Q: What does r²SCAN give for CaPdBi (space group F-43m)?
A: The ρ is 7.645 g/cc, the mean nearest-neighbour distance is 2.927 angstrom, the cell length a is 6.760 angstrom and the average of the 4 shortest interatomic distances from the Ca site is 2.927 angstrom.